Calculated properties

Au2HgSnTeSe3 in Cm, no. 8 by r²SCAN -> V/N 29.0 Å³ per atom